Cu2HfS2Se (C2/m), (001) surface, 13.3 Å film; DFT (PBEsol); ionization energy: 4.5 eV
monoclinic Be2MgSe3 (No. 9), (010) surface plane, thickness t = 11.5 Å; HSEsol; ionization energy: 6.4 eV
KSrRhH6 (F-43m), (110) surface, 8.1 Å film; DFT (PBEsol); ionization energy: 5.0 eV
tetragonal Br2Cl4Cs2Te (No. 139), (100) surface plane, thickness t = 7.5 Å; r2SCAN meta-GGA; ionization energy: 6.6 eV
trigonal BeCdSSe (No. 156), (11-20) surface plane, thickness t = 17.1 Å; HISS; ionization energy: 5.8 eV
monoclinic P5Sb (No. 11), (001) surface plane, thickness t = 5.4 Å; r2SCAN meta-GGA; ionization energy: 5.2 eV
monoclinic HfS3TeZr (No. 6), 2D sheet, 1L; TM (remark: doubtful); ionization energy: 5.1 eV
SnS2 (R-3m), sheet, 3 layers; HSE06+D3; ionization energy: 7.4 eV; vs lab value: SnS2 (P-3m1): ionisation energy 6.54 eV
monoclinic CdO3Sn (No. 11), (010) surface plane, thickness t = 8.1 Å; DFT-LDA; ionization energy: 5.9 eV
rhombohedral Cd2Hg2MgTe5 (No. 160), (11-20) surface plane, thickness t = 9.2 Å; HSE06 hybrid DFT; ionization energy: 5.7 eV
monoclinic O4ScY (No. 8), (010) surface plane, thickness t = 5.3 Å; HSE06 hybrid DFT; ionization energy: 4.9 eV
H2O6P2Zr, N_O in a sheet, sublattice concentration 1/18; r2SCAN+rVV10 (remark: doubtful); ionization energy: 6.3 eV
Cd3Hg2Te5 (Imm2), (100) surface, 9.2 Å film; DFT (PBEsol); ionization energy: 5.1 eV
NaO (Cmce), (110) surface, 10.7 Å film; PBEsol+D3; ionization energy: 2.8 eV
monoclinic CdO2Sn (No. 11), (100) surface plane, thickness t = 11.9 Å; r2SCAN+D3(BJ)-ATM; ionization energy: 4.5 eV
monoclinic Ba2Li3N4Ta (No. 15), (001) surface plane, thickness t = 9.6 Å; HSE06 hybrid DFT; ionization energy: 2.7 eV
orthorhombic BSe (No. 42), 2D sheet, 2L; revTPSS (remark: doubtful: the result may owe much to the strain of another method's geometry); ionization energy: 5.4 eV
triclinic BrINbSe2 (No. 2), 2D sheet, 1L; DFT-LDA; ionization energy: 5.4 eV
tetragonal MoO4Zr (No. 141), (110) surface plane, thickness t = 3.5 Å; TM; ionization energy: 3.5 eV
tetragonal As2GaIn4Sb3 (No. 119), (100) surface plane, thickness t = 4.4 Å; HSE06 hybrid DFT; ionization energy: 5.0 eV
rhombohedral Ca4MgTe5 (No. 166), (11-20) surface plane, thickness t = 8.8 Å; rSCAN; ionization energy: 4.8 eV
monoclinic Al2In3NP4 (No. 8), (010) surface plane, thickness t = 3.9 Å; HSE12+SOC; ionization energy: 6.4 eV
orthorhombic AlAsInSb (No. 31), (110) surface plane, thickness t = 11.2 Å; HSE06 hybrid DFT; ionization energy: 5.3 eV
Cl2CuK, slab cut parallel to the (11-20) plane, around 10 Å in thickness, indices relative to the ordered structure's axes, outermost K exchanged for Na; r2SCAN meta-GGA; ionization energy: 5.8 eV